First-principles data

When Be8SiC5 [P-4m2] is calculated with diffusion Monte Carlo on cohesion (with LDA's fixed nodes, against r2SCAN), the correction by diffusion Monte Carlo to the cohesive energy is -0.25 eV per atom.